Within DFT (PBEsol), the TiPdCuIn (110) surface (F-43m, No. 216) (6.7 Å film) is found to have a surface energy γ of 1.64 J/m².
the LiAg₃Ru₂O₆ (010) surface (C2/m, No. 12) (8.9 Å film) was studied in HSE06 hybrid DFT (remark: doubtful: it includes the strain energy of another functional's geometry), where its surface energy γ equals 1.40 J/m².